Within r²SCAN, Fe in an interstitial position in quartz-type GeO<sub>2</sub> (most stable configuration on the diffusion path) (remark: not checked against measurements) is found to have a relaxation volume for q = +3, E<sub>F</sub> at the VBM of -5.9 Å³ and a ΔV<sub>rel</sub> (q = +3, E<sub>F</sub> = E<sub>C</sub>) of 14.1 Å³.
the gas-phase protolysis TiHBr3 + H2 → TiH2Br2 + HBr was studied in ωB97X-D3(BJ), where its ΔS<sub>rxn</sub> at 298 K and 1 bar equals 33.6 J/(mol K) and its zero-point vibrational energy contribution to the heat of reaction equals 1.6 kJ/mol.
An Al atom (bonded to 4 O at 1.82 to 2.04 Å and 1 Al at 2.78 Å; 1.6 Å from the defect's centre; 2.5 Å into the amorphous Al2O3 from the interface) at an O vacancy (charge 0; 2.8 Å into the amorphous Al2O3 from the interface) in a stack of Al<sub>2</sub>O<sub>3</sub>/Si(001) was studied in PBEsol ΔSCF on HSE06 geometries (remark: atoms' shifts narrowly missed their lab check; one small model of the interface; the frozen core made Al's shifts 12% off in test molecules), where its change in the same atom's Al 2p binding energy on introducing the defect equals -0.35 eV, its initial-state part of the defect-induced Al 2p BE shift (same atom, with vs. without the defect) equals 0.19 eV and its final-state component of the Al 2p CLS vs. the same atom in the defect-free cell equals -0.54 eV.
Within DD-PBE0, a substitutional fluorine impurity (F_O) in an amorphous oxide of Ga and Zn in the atomic ratio 2:1 (in place of an O atom that was bonded to Ga at 1.82 and 1.95 Å and Zn at 1.98 Å, Fermi level at the bottom of the conduction band, with 1/2 F<sub>2</sub> and 1/2 O<sub>2</sub> as references) (remark: a learned potential made the glass; not checked against measurements; one site in one model) is found to have a charged-state formation energy (q = +1) of 0.42 eV.
Within LAK on r2SCAN geometries, InAlP2 (P-4m2) with Be on 3.12% of the Al sites (3.4×10²⁰ cm⁻³) (ordered alloy, periodic array of neutral dopants, at the undoped r2SCAN lattice, no spin-orbit coupling) (remark: not checked against measurements) is found to have a calculated E<sub>g</sub> (undoped host) of 2.322 eV.
An In atom (bonded to 5 O; to 6 O without the defect; 2.25 Å from the defect) at an O vacancy (charge 0; the missing O was bonded to 4 In; nearest metals In at 1.7 Å, In at 2.2 Å, In at 2.3 Å, In at 2.6 Å and In at 3.8 Å) in amorphous In<sub>2</sub>O<sub>3</sub> was studied in LAK on r2SCAN geometries (remark: such values missed their lab check, which had only other elements; a learned potential made the glass; it may ionize in a larger cell; includes a lasting rearrangement of the glass), where its ¹¹⁵In nuclear quadrupole coupling constant (C_Q) equals -251 MHz.
Within binary-encounter-Bethe (BEB) theory on G0W0 levels//ωB97X-D3(BJ), gaseous ZnMe(NEtMe) (name: (ethylmethylamido)(methyl)zinc) (remark: not checked against measurements) is found to have an energy of the electron-impact ionisation cross-section maximum of 78 eV.
Within binary-encounter-Bethe (BEB) theory on G0W0 levels//ωB97X-D3(BJ), gaseous AuMe(CNMe) (name: methyl(methyl isocyanide)gold) (remark: not checked against measurements) is found to have a total electron-impact ionization cross section at 10 eV of 0.309 Å², a total electron-impact ionization cross section at 12 eV of 1.50 Å², a total electron-impact ionization cross section at 15 eV of 3.70 Å², a total electron-impact ionization cross section at 20 eV of 7.41 Å², a total electron-impact ionization cross section at 30 eV of 12.7 Å² and a total electron-impact ionization cross section at 50 eV of 16.8 Å².
monoclinic (P21/c) HfO2 with La on 12.5% of the cation sites and compensating vacancies on 3.12% of the O sites, with the dopants filling adjacent cation planes in turn, normal to the polar phase's a axis (stress-free, Hf28La4O62 cell) was studied in r2SCAN+rVV10, where its density equals 9.560 g/cm3 and its effective infrared-active mode frequency equals 311 1/cm.
Within rev-vdW-DF2, the reaction CHCHCHCHC* → CHCHCHC* + CH* on Al/Cu-terminated η2-CuAl(001) (axes b < c < a) (remark: this method missed its lab check) is found to have an activation energy from the adsorbed reactant of 1.50 eV.
Within HSE06 on r2SCAN geometries, an O atom (bonded to 2 In and 1 Ga at 1.84 to 2.20 Å) in non-crystalline In–Ga–Zn oxide with [In]:[Ga]:[Zn] = 3:2:1 (undefected host, quenched structure no. 3) (remark: such values missed their lab check; a learned potential made the glass) is found to have a C_Q (e²qQ/h) of ¹⁷O of 5.97 MHz.
Within HISS, interstitial oxygen in amorphous gallium zinc oxide (Ga:Zn = 1:2) (remark: a learned potential made the glass; not checked against measurements; it may sooner change its charge at some sites; a lower hop is often missed) is found to have a standard deviation over sites of the lowest single-hop barrier (charge -2, the spare oxide ion moves on) of 0.46 eV.
N at a vacancy trap on the Si sublattice of Ti<sub>5</sub>Si<sub>3</sub> (titanium silicide) (P6<sub>3</sub>/mcm) (N in 4-fold Ti coordination) was studied in r²SCAN, where its shortest N-Ti interatomic distance equals 2.03 angstrom and its distance from N to the nearest ideal Si lattice site (vacant) equals 0.61 angstrom.
Within HSE06 on r2SCAN+rVV10 geometries, polar orthorhombic (Pca21) HfO2 with Er on 6.25% of the cation sites and compensating vacancies on 1.56% of the O sites ((111) film at +2% biaxial strain, one quasi-random Hf30Er2O63 cell, uniform polarization reversal through the tetragonal structure) (remark: not checked against measurements; the tetragonal structure is distorted) is found to have a barrier height for polarization switching of 47.5 meV per formula unit.
Within LAK on r2SCAN geometries, α-Ga2O3 (R-3c) with Ge on 3.12% of the Ga sites (1.3×10²¹ cm⁻³) (periodic array of neutral dopants, at the undoped r2SCAN lattice, no spin-orbit coupling) (remark: not checked against measurements) is found to have a number of free electrons per dopant atom of 1.
Within RPBE on r2SCAN geometries, Ge in solid solution in Mo<sub>3</sub>Al intermetallic (Pm-3n) (chemical potentials bounded by the elemental phases or spontaneous vacancy formation, competing compounds not considered) (remark: the same calculation in r2SCAN missed its lab check; this route is in doubt) is found to have an equilibrium E<sub>a</sub> for Mo-vacancy-assisted diffusion from the ground-state site, Mo-rich of 6.83 eV and an activation energy for Mo-vacancy-mediated diffusion at equilibrium under Al-rich conditions, referenced to the most stable site of 5.29 eV.